Calculated properties

When ScSe2 in C2/m is calculated with r²SCAN, the rigidity modulus is 28.0 GPa, the Young's modulus of elasticity is 69.4 GPa, the negative ratio of transverse to axial strain is 0.24, the D_calc is 4.59 g cm⁻³, the inverse volume compressibility is 41.1 GPa and the universal anisotropy index A^U is 1.3.
When TiMnNi2Ir2Al2 in P-4m2 is calculated with r²SCAN, the ε2^inter(3 eV) is 15 and the ε2^inter(5 eV) is 9.3.